Calculated properties

Calculations on a surface Hf atom (bonded to 6 O, and to Co of the adsorbate; 1.6 Å below the adsorbate-free surface's top heavy atom) beside intact adsorbed CoCp(CO)2 on OH-terminated m-HfO2(-111) (terminal OH: 2.3 nm⁻², bridging OH: 2.3 nm⁻²) (coverage 0.76 per nm²) with PBEsol ΔSCF on r²SCAN+rVV10 geometries (remark: its lab check passed, but had no case like this; its calibration, in a metal, may not carry over; a bond of the surface opens; less sure, as electrons probably drifted into a level that the hole pulls down; less sure for a transition metal in a compound) yield a Hf 4f7/2 binding energy (referenced to the vacuum level of the adsorbate-free surface, calibrated to one measured line) of 21.03 eV.